moly disilicide (MoSi2) [No. 139], missing Si atom (VSi); RPBE + dilute-defect thermodynamics with r2SCAN vibrations (remark: the same calculation in r2SCAN missed its lab check on diffusion in compounds; may not be converged with the cell's size); log₁₀ of the thermal-equilibrium defect concentration per lattice site at 400 °C at exact stoichiometry -14.9; log₁₀ of the thermal-equilibrium defect concentration per lattice site at 400 °C for an 0.2 at.% Mo excess -5.1; log₁₀ of the thermal-equilibrium defect concentration per lattice site at 400 °C for an 0.2 at.% Si excess -21.2